First-principles data

According to r2SCAN0, HfSn3S3Se5 [Pm] (remark: doubtful: the step to a band edge, which was taken from another method's bands, may not hold here) has a calculated smallest direct gap of 1.649 eV.
At the GW (G0W0 from PBE) level, orthorhombic ordered Cd0.5Zn0.5Se0.5Te0.5 [Pmm2, No. 25] (biaxially strained by +2% in the (001) plane) shows a calculated smallest direct gap of 1.465 eV.
According to HSE06@PBE, hexagonal ordered W0.5Mo0.5SeTe [P-6m2, No. 187] (biaxially strained by -0.5% in the (0001) plane) (remark: doubtful: the step to a band edge, which was taken from another method's bands, may not hold here) has a calculated smallest direct gap of 1.381 eV.
According to PBE+D3(BJ), trigonal ordered SnS1.5Se0.5 [P3m1, No. 156] (biaxially strained by -3% in the (11-20) plane) has a calculated smallest direct gap of 0.963 eV.